First-principles data

We ran CCSD(T)//ωB97X-D3(BJ) on the gas-phase dissociation IrS2 → IrS + S (remark: not checked against measurements; some of this molecule's thresholds have a large triples correction) and found that its bond dissociation energy at 0 K is 4.08 eV.

When interstitial O in amorphous In-Ga-Zn oxide (In:Ga:Zn = 1:4:1) is calculated with DD-PBE0 (remark: a learned potential made the glass; not checked against measurements, and a related check on crystals missed), the spread (1σ) of the 0/-2 defect transition level over sites is 0.26 eV and the site-to-site standard deviation of the charge transition level ε(0/-2) relative to the VBM is 0.33 eV.

When a single Mo adatom on Ru(0001) with Al in a quarter of its top layer is calculated with DFT (PBEsol) (remark: the same calculation in r2SCAN+rVV10 missed its lab check on metal adatoms; the added element's arrangement is assumed), the atomic adsorption energy with respect to the isolated atom (negative means binding) is -6.107 eV.

When the aqueous-phase oxidation of Si(SiH3)2(OH)-GeH3 (a cluster representing SiGe) at the Si-Ge bond by the HO2⁻ ion (reactants plus 3 explicit H2O, etchant conc. 1 M, multistep oxidative route) is calculated with LC-ωPBE-D3(BJ)/SMD//B3LYP-D4 (remark: this method missed its lab check; in ωB97M-V/SMD it lies below a neighboring minimum, so is no barrier from that side), the first transition-state free energy referenced to the reactants at infinite separation (silicon–oxygen bond formation, 25 °C) is 26.3 kJ/mol.

We ran r2SCAN meta-GGA on RuAl(110) / TiN(111) (N-terminated) coincidence interface containing interstitial F (Γ = 1/1.64 atoms/nm², 13:21 interface supercell, twisted by 11.3°, TiN lattice strained 1.7% and -1.2%) (remark: not checked against measurements; an idealized interface, with no sites tried inside the TiN; a lower, rearranged form isn't counted; the host has moments that may be an artifact) and found that its energy to move a solute from an interstitial site in bulk RuAl to the TiN fracture surface (negative if bound) is -4.81 eV.

When gaseous GaHMe2 (name: hydridodimethylgallium) is calculated with r²SCAN-D4//ωB97X-D3(BJ) (remark: not checked against measurements), the adiabatic ionization energy is 8.73 eV.

When an O atom (bonded to 3 In; 3.33 Å from the defect) at an O vacancy (charge +2; the missing O was bonded to 3 In; nearest metals In at 2.5 Å, In at 2.7 Å, In at 2.8 Å, In at 2.9 Å and In at 3.6 Å) in am-In2O3 is calculated with r2SCAN meta-GGA (remark: such values missed their lab check; a learned potential made the glass), the ¹⁷O C_Q is 5.66 MHz and the ηQ is 0.36.

We ran ωB97M-V/C-PCM//B3LYP-D4 on the aqueous cleavage of the Ga-O bond of Ga(OH)2(H2O)-OZn(OH)(H2O)2 (a cluster model of an oxide of In, Ga, Zn or Sn, such as IGZO or ITO) by H2O2 (keeping its O-O bond) (with 3 extra explicit water molecules and 1 M etchant, route where the new group first attaches to the metal) (remark: this method missed its lab check; the metal has fewer neighbors than in many solids, so may react far more easily than its film; the metal may hold too few waters; ωB97M-V's barriers on metals are below measured ones; forms with a further bridge, which can be much lower, were left out) and found that its ΔG‡(25 °C, largest rise from reactants or any earlier minimum) is 46.9 kJ/mol and its common logarithm of the transition-state theory (TST) rate per bond per second in 1 molar etchant at 25 °C is 4.6.

When the gas-phase reaction WF6 + Si(OSiH3)3 → WF5 + SiF(OSiH3)3 (second reactant: a molecular model of an E′ centre, which is a threefold Si with an unpaired electron; surface modeled: silica) is calculated with ωB97X-D3(BJ), the activation entropy ΔS‡ at 298 K and 1 bar for the doublet pathway from isolated reactants is -146.8 J/(mol K) and the ΔZPVE from the separated reactants to the doublet TS is -1.2 kJ/mol.

When a Hf atom (in Br2Hf; bonded to 2 Br, and to 2 O of the surface) of the adsorbed product of the step O-H* + O-HfBr3* → (O)2HfBr2* + HBr (earlier: HfBr4 binds at O-H and loses Br as HBr) on a-SiO2 with OH coverage of 4.1 nm⁻² (θ = 0.69 nm⁻²) is calculated with HSE06 ΔSCF on r²SCAN+rVV10 geometries (remark: its lab check passed, but had no case like this; one small patch, and a learned potential made the glass; the surface is metastable, as it has a lower form; its calibration, in a metal, may not carry over; the product may have lower forms; less sure for a transition metal in a compound), the Hf 4f7/2 BE (vs. E_vac of the adsorbate-free surface, one-point calibration to experiment) is 23.19 eV.

We ran r2SCAN meta-GGA on a Ga atom (neighbours O at 1.86, 1.88 and 1.90 Å; H at 1.58 Å; nearest metal Zn at 3.08 Å; 1.58 Å from the defect) at interstitial H (charge -1; as H on metal; nearest metals Ga at 1.6 Å, In at 2.5 Å, Zn at 3.3 Å, Zn at 3.3 Å and In at 3.3 Å) in a-In–Ga–Zn–O with cation ratio In:Ga:Zn = 2:2:1 (remark: such values missed their lab check; a learned potential made the glass; usually not the lowest form at this charge) and found that its ⁷¹Ga C_Q is -15.3 MHz and its ηQ is 0.40.

We ran harmonic transition-state theory on r²SCAN+rVV10//rev-vdW-DF2 on NH2* → NH* + H* over Ir(211) with a NH precoverage of 9.1 per nm² (surface cell area 1.09 nm²) (remark: the same calculation in rev-vdW-DF2 missed its lab check on clean surfaces' barriers; the layer rearranges into a higher form than its reference, and a lower one may exist) and found that its log10 of the rate constant of the forward reaction in s⁻¹ at 200 °C is 2.1, its log10 of the rate constant of the forward reaction in s⁻¹ at 300 °C is 4.0, its log10 of the rate constant of the forward reaction in s⁻¹ at 400 °C is 5.4 and its log10 of the reverse rate coefficient in s⁻¹ per surface site at 300 °C, for unit coverages of the reacting species is 8.5.